At the EAM (force field) level, a Pt3PdNi4(110) slab (P4mm, #99) (9.5 Å thin film) shows a surface formation energy of 2.25 J/m^2.
According to r2SCAN, a Cd4HgO5(001) slab (I4/m, #87) (7.1 Å thin film) has an average distance from each atom to its closest neighbor of 2.342 angstrom, a vertical distance between the film's topmost and bottommost nuclei of 4.910 angstrom and a shortest interatomic distance of 2.319 angstrom.
At the GW (G0W0@r2SCAN) level, AgBO2 (C2/c) shows a theoretical electronic band gap of 3.58 eV.
At the PBEsol level, a MgPt2Al(100) slab (I4/mmm, #139) (8.2 Å thin film) shows a surface formation energy of 1.60 J/m^2.
According to r2SCAN+rVV10, a neutral Al vacancy defect (next to 5 Al, 4 Co and 4 Pt) in Co2PtNi2Al5 (P4mm, #99) (40-atom supercell) has a density of states N(E) averaged over approximately EF ± 0.4 eV of 0.395 states/eV per atom.
At the PBEsol+DMFT level, a (010) slab of manganese gallate (MnGa2O4) (C2/m, #12) (7.5 Å thin film) (remark: not the ground state) shows a largest paramagnetic-state d-shell local moment at long times of 4.856 Bohr magnetons and a maximum equal-time d-shell moment of 4.871 Bohr magnetons.
At the TM level, a Fe substitutional on Mo in W2MoSe2Te4 (P-6m2, #187) (1/4 substitution) (remark: doubtful: the moment doesn't fit the electron count, so bands are partly filled on this k-mesh) shows a theoretical E_LUMO − E_HOMO of 0.000 eV.
At the PBEsol level, a NbSn2(100) slab (I4/mmm, #139) (9.1 Å thin film) shows a density of states N(E) averaged over approximately EF ± 0.2 eV of 0.845 states/eV per atom.
At the MACE-MPA-0+D3(BJ) (machine-learned potential) level, a neutral Se-on-Te antisite in Zn4S2SeTe (Pmm2, #25) (vs. pure elements, 32 atoms/cell) shows an E_form of -0.76 eV.
At the PBEsol level, an I substitutional on Se (site 4 of 4) in MgZnSSe (Pm, #6) (1/8 substitution) (remark: doubtful: the moment doesn't fit the electron count, so bands are partly filled on this k-mesh) shows a net μ_spin per cell of 0.741 Bohr magnetons and a largest local spin magnetic moment μ_spin of 0.098 Bohr magnetons.
At the PBE0 level, a Sn substitutional on Zr in HfZr2Se6 (P-31m, #162) (1/6 substitution) shows a theoretical largest energy gap near the Fermi level of 1.093 eV and a theoretical E_LUMO − E_HOMO of 1.093 eV.
According to r2SCAN, a neutral Ta vacancy defect (6-fold site) in Ta3Si2 (P4/mbm, #127) (silicon-rich, 30 atoms/cell) has an E_form of 1.03 eV.
According to PBEsol, HfTaNb4B8 (C2/m, #12) has a density of states N(E) averaged over approximately EF ± 0.4 eV of 0.247 states/eV per atom and a mixing energy relative to HfNb2B4 and TaNb2B4 in the Immm structure of -2.568 meV atom⁻¹.
According to HSE06, a (101)-cut slab of calcium chloride (CaCl2) (approximately 14 Å thick, with F on the outermost Cl sites) has a theoretical smallest valence-to-conduction band gap at the same k-point of 5.937 eV.
According to r2SCAN+SOC, Hf4Zr3C2N5 (I4mm, #107) has a density of states N(E) averaged over approximately EF ± 0.4 eV of 0.262 states/eV per atom.
According to HSE06, a Si substitutional on As (next to 2 Bi and 4 Sb) in BiSbAs2 (Pm, #6) (1/16 substitution) has a density of states N(E) averaged over approximately EF ± 0.4 eV of 0.134 states/eV per atom.
At the r2SCAN+rVV10 level, CsO3Cl (R3m, #160) (remark: doubtful: it includes the strain energy of another functional's geometry) shows a formation energy of -0.92 eV/atom. Measurements on CsO3Cl (R3m) find a formation enthalpy of -98.4 kcal/mol (298 K).
According to PET-OMat-S (machine-learned potential), Ag5Al (P-62m, #189) has a volume per atom of 17.4 Å3/atom.
At the r2SCAN+rVV10 level, TaNb4W5 (P4/mmm, #123) shows a density of states N(E) averaged over approximately EF ± 0.4 eV of 0.707 states/eV per atom.
At the N12 level, Hf3Pd3BiSb2 (P-62m, #189) shows a formation energy of -0.58 eV/atom.
At the r2SCAN level, VCu2Ni (I-4m2, #119) (remark: doubtful: the cell and its end members may not have kept one structure) shows a mixing energy relative to VNi3 and VCu3 in the I4/mmm structure of 2.954 meV atom⁻¹.
According to rMS-RPBEl, Sn2Ge3Se2Te3 (R3m) has a theoretical electronic band gap of 0.21 eV.
According to r2SCAN+rVV10, a Mg6Si2N(111) slab (Fm-3m, #225) (14.6 Å thin film) has a work function of 4.00 eV.
According to r2SCAN+SOC, a neutral N interstitial in Mg2Ir3Zn3 (Amm2) (24-atom cell) has a density of states N(E) averaged over approximately EF ± 0.4 eV of 0.471 states/eV per atom.